Compound & Case & Functional & Remark & Result \\
\hline
InGaZnO$_4$ in the amorphous phase & H atom (of a hydroxyl; nearest O at 0.998 and 1.64 Å; its O has Zn at 1.91 Å (which has 3 O), In at 2.11 Å (6 O), Zn at 2.40 Å (5 O)) at interstitial H (charge -1; as a hydroxyl; nearest metals Zn at 2.2 Å, Zn at 2.4 Å, In at 2.8 Å, Ga at 2.9 Å and Zn at 3.1 Å) & r2SCAN & such values missed their lab check, which had only other elements; a learned potential made the glass; metals trap two of the electrons, and in HSE06 such forms are almost never as stable as charge +1; includes a lasting rearrangement of the glass & ²H quadrupole coupling C_Q (eQV_zz/h) 0.198 MHz; asymmetry parameter of the nuclear quadrupole interaction 0.09 \\
splitting of surface-bound Si$_2$H$_6$ into 2 surface-bound SiH$_3$ fragments on molybdenum(110) with a pre-existing oxygen coverage of 10.7 atoms per nm² & surface cell area 1.12 nm² & harmonic transition-state theory on RPBE//rev-vdW-DF2 & the layer rearranges into a higher form than its reference, and a lower one may exist; an adsorbate has partly split; an adsorbed state may be short-lived; it may split as it lands; the layer has a lower arrangement that the search missed; the reactant is unbound in this method, so this means little & log10(k$_f$/s⁻¹) at 200 °C 6.3; log10(k$_f$/s⁻¹) at 300 °C 7.5; log10(k$_f$/s⁻¹) at 400 °C 8.3 \\
isolated system of one neutral gallium atom and one neutral krypton atom & ΔE = E$_{pair}$ − ΣE_atom, lowest electronic state identified & scalar-relativistic ωB97M-V & not checked against measurements & interatomic potential at 0.6 Å 1017.2 eV; interatomic potential at 0.7 Å 571.6 eV; interatomic potential at 0.8 Å 330.2 eV; interatomic potential at 0.9 Å 202.2 eV; interatomic potential at 1 Å 130.0 eV; interatomic potential at 1.1 Å 86.37 eV \\
Si(111) terminated with one H per outermost Si atom & etch step (*Si)SiH2Cl + HF(g) → *SiH + SiH2ClF(g) (HF breaking the last Si-Si back bond), 1.15 nm² surface cell & rev-vdW-DF2//r²SCAN+rVV10 & r2SCAN+rVV10 missed its lab check on barriers & intrinsic barrier from the adsorbed state 1.48 eV; energy of the transition state relative to the isolated reactants 1.25 eV; E$_a$,rev (from the adsorbed products) 2.41 eV \\
a-Al$_2$O$_3$ (7.2 OH/nm²) & reaction O-[C4H12NSi]* + WCl5 → O-WCl4* + [C4H12NSi]Cl at a full inhibitor layer of bis(dimethylamino)dimethylsilane (bound by SiMe2(NMe2)2 + H* → SiC4H12N* + C2H7N; 1.8 per nm²), less one molecule per cell,, 1.11 nm² supercell, gas pressure 10 Pa & transition-state theory on HSE06-D3(BJ)//r²SCAN+rVV10 & not checked against measurements; an unconfirmed saddle; one patch of a glass that a learned potential made; other bonds change too; the slab has a lower form; with estimated vibrations & log10(r$_{net}$ / s⁻¹) per site at 250 °C, competing reactions neglected 3.0; log10(r$_{net}$ / s⁻¹) per site at 400 °C, competing reactions neglected 4.0; log10(r$_{net}$ / s⁻¹) per site at 550 °C, competing reactions neglected 3.9 \\
gaseous SbH2Br & name: bromodihydridoantimony & ωB97X-D3(BJ) & - & zero-point energy 0.398 eV \\
amorphous In-Ga-O with In:Ga = 3:1 & In atom (bonded to 5 O at 2.03 to 2.31 Å), defect-free, melt-quenched sample 4 & HSE06 on r²SCAN geometries & such values missed their lab check, which had only other elements; a learned potential made the glass & nuclear quadrupole interaction constant C_Q(¹¹⁵In) 288 MHz \\
H$_3$O⁺-assisted aqueous reaction of H$_3$PO$_4$ with the low-k SiOCH model cluster Si(CH$_3$)(OH)$_2$-OSiH$_3$ that breaks the Si–O bond & +3 explicit H2O, [preassociated etchant] = 1 M, direct path, no adduct, not the lowest found & r²SCAN-D4/SMD//B3LYP-D4 & this method missed its lab check & Gibbs free energy of activation ΔG‡ at 25 °C for the greatest climb from the reactants or any previously reached minimum 64.4 kJ/mol \\
reaction Ir(acac)(CO)2* → Ir(CH3C(O)CHC(CH2)O)(CO)2* + H* on Si-terminated IrSi(011) (axes b < a < c) & acac: acetylacetonate & rev-vdW-DF2 & this method puts whole depositions too far uphill; a bond is so stretched that an adsorbate may be little more than its pieces & reaction energy with each species adsorbed separately -0.28 eV \\
gaseous Mo(CO)4(CNMe) & name: tetracarbonyl(methyl isocyanide)molybdenum & B2GP-PLYP-D3(BJ)//ωB97X-D3(BJ) & - & vertical ionization energy 7.71 eV \\
anatase TiO$_2$/GeO$_2$ (001) superlattice & repeat unit of 1 then 1 cation planes, zero applied stress, space group I$\bar{4}$m2, ideal anatase parent-cell axes, a ≤ b & LDA & the same calculation in PBEsol on the r2SCAN+rVV10 structure missed its lab check & high-frequency dielectric constant along a 5.26; ion-clamped dielectric constant along b 5.26; optical dielectric constant along the c axis 5.31 \\
bare GaAs(110) & Ga atom (in C2H6Ga; bonded to 2 C, and to As of the surface) of reacted GaMe3 (split into C2H6Ga (on As) and CH3 (on Ga)), coverage 0.74 per nm² & HSE06 ΔSCF on r²SCAN+rVV10 geometries & its lab check passed, but had no case like this; its calibration, in a metal, may not carry over; other products may be lower & BE(Ga 2p3/2) relative to E$_{vac}$ of the surface prior to adsorption (single-line experimental calibration) 1122.42 eV \\
alpha-quartz SiO$_2$ & substitutional vanadium on the Si site, charge 0, spin 1/2, about C2 symmetry, nucleus: O with 2 Si at 1.61 to 1.62 Å, 3.55 Å from the atom with the most spin, mean of 2 alike & HSE06 & - & principal component of A(¹⁷O) with the smallest absolute value -0.52 MHz; ¹⁷O A-tensor eigenvalue of intermediate magnitude -0.60 MHz; ¹⁷O A-tensor eigenvalue of largest magnitude -1.42 MHz; core contribution to the ¹⁷O Fermi contact term 0.03 MHz \\
freestanding ZrO$_2$ membrane with ($\bar{1}$01) faces and 8 cation layers, derived from the monoclinic P21/c polymorph & after adsorption of 3 NH$_3$ per 35 Å² on each of the two surfaces & r²SCAN+rVV10 & not checked against measurements; some molecules are loosely bound and turn easily; sensitive to the arrangement of H; the k-mesh can miss a band edge & electron affinity (E$_{vac}$ − bulk E$_C$), higher-E$_{vac}$ face 0.72 eV; bulk-based EA of the surface with the lower E$_{vac}$ 0.24 eV \\
one Pd atom on free-standing single-layer trigonal-prismatic (1H) MoS$_2$ with one top-face S vacancy, at 4% biaxial tensile strain & - & r²SCAN+rVV10 & not checked against measurements; from below, a trap on the path costs more to leave & permeation barrier through the sheet from the upper side, relative to the adsorption site where the atom lands 3.70 eV; through-layer migration barrier for an atom landing on the lower face, relative to its landing site 1.72 eV \\
dissociative ionization of gas-phase GeBr$_3$I by electron impact to give GeBr$_3$⁺ + I + 2e⁻ & - & PBE0-D3(BJ)//ωB97X-D3(BJ) & not checked against measurements & thermodynamic threshold (T = 0 K) 10.54 eV \\